First-principles data

* Ba$_{2}$Ru$_{2}$Si$_{2}$C in C2/m: r²SCAN field gradient Vzz (Ba) -4.77 ×10²¹ V/m², field gradient's asymmetry (Ba) 0.40, quadrupole coupling size (Ba) 27.2 MHz, highest NQR line (Ba) 14.0 MHz, field gradient Vzz (Ru) 3.74 ×10²¹ V/m², field gradient's asymmetry (Ru) 0.88
* Ba$_{2}$CrNbS$_{6}$ in C2/m: r²SCAN field gradient Vzz (Cr) -0.48 ×10²¹ V/m², field gradient's asymmetry (Cr) 0.85, quadrupole coupling size (Cr) 1.73 MHz, highest NQR line (Cr) 0.963 MHz
* Sr$_{3}$MnAs$_{3}$ in Pnma: r2SCAN+rVV10 field gradient Vzz (Mn) 1.78 ×10²¹ V/m², field gradient's asymmetry (Mn) 0.03, quadrupole coupling size (Mn) 14.2 MHz, highest NQR line (Mn) 4.26 MHz
* V$_{6}$MnFe$_{5}$ in Immm: r²SCAN field gradient Vzz (Mn) -0.15 ×10²¹ V/m², field gradient's asymmetry (Mn) 0.20, quadrupole coupling size (Mn) 1.16 MHz, highest NQR line (Mn) 0.346 MHz
* TaCoNiRh in Pmmm: r²SCAN field gradient Vzz (Rh) -5.20 ×10²¹ V/m², field gradient's asymmetry (Rh) 0.59
* Lu$_{2}$Ni$_{2}$In in P4/mbm: r²SCAN field gradient Vzz (Lu) 11.6 ×10²¹ V/m², field gradient's asymmetry (Lu) 0.21, quadrupole coupling size (Lu) 981 MHz, highest NQR line (Lu) 209 MHz, field gradient Vzz (Ni) 6.68 ×10²¹ V/m², field gradient's asymmetry (Ni) 0.17
* Ca$_{4}$ScIn$_{5}$ in P4/mmm: r²SCAN field gradient Vzz (Sc) 1.72 ×10²¹ V/m², field gradient's asymmetry (Sc) 0.00, quadrupole coupling size (Sc) 9.14 MHz, highest NQR line (Sc) 1.96 MHz
* Zr$_{2}$Cu$_{2}$Ga in Immm: r²SCAN field gradient Vzz (Zr) -1.03 ×10²¹ V/m², field gradient's asymmetry (Zr) 0.55, quadrupole coupling size (Zr) 4.40 MHz, highest NQR line (Zr) 1.25 MHz, field gradient Vzz (Cu) 2.17 ×10²¹ V/m², field gradient's asymmetry (Cu) 0.40
* Ti$_{2}$Fe$_{5}$AlB$_{2}$ in P4/mbm: r²SCAN field gradient Vzz (Ti) 1.60 ×10²¹ V/m², field gradient's asymmetry (Ti) 0.53, quadrupole coupling size (Ti) 9.58 MHz, highest NQR line (Ti) 1.99 MHz, field gradient Vzz (Al) 0.06 ×10²¹ V/m², field gradient's asymmetry (Al) 0.00
* Fe$_{2}$HfIn in Pmma: r²SCAN field gradient Vzz (Hf) 12.8 ×10²¹ V/m², field gradient's asymmetry (Hf) 0.10, quadrupole coupling size (Hf) 1043 MHz, highest NQR line (Hf) 223 MHz, field gradient Vzz (In) 6.95 ×10²¹ V/m², field gradient's asymmetry (In) 0.47
* Fr$_{6}$PoO$_{6}$ in R-3: r2SCAN+rVV10 field gradient Vzz (Fr) -43.3 ×10²¹ V/m², field gradient's asymmetry (Fr) 0.50, field gradient Vzz (Po) 0.46 ×10²¹ V/m², field gradient's asymmetry (Po) 0.00, field gradient Vzz (O) 12.6 ×10²¹ V/m², field gradient's asymmetry (O) 0.01
* Sc$_{3}$Mg$_{2}$Co in Cmmm: r²SCAN field gradient Vzz (Mg) 0.78 ×10²¹ V/m², field gradient's asymmetry (Mg) 0.45, quadrupole coupling size (Mg) 3.76 MHz, highest NQR line (Mg) 1.09 MHz, field gradient Vzz (Co) -1.93 ×10²¹ V/m², field gradient's asymmetry (Co) 0.56